Simulation summary

At the HSE06 on r2SCAN geometries level, an O atom (bonded to 4 Zn; 3.95 Å from the defect) at interstitial H (charge -1; as a hydroxyl; nearest metals Ga at 2.3 Å, Zn at 2.4 Å, Ga at 2.6 Å, Ga at 2.7 Å and Zn at 2.8 Å) in Ga-Zn-O in the amorphous phase (Ga:Zn at. ratio 1:2) (remark: such values missed their lab check; a learned potential made the glass; it may ionize in a larger cell; metals trap two of the electrons, and in HSE06 such forms are almost never as stable as charge +1) shows a ¹⁷O NMR quadrupolar coupling parameter C_Q of -1.72 MHz.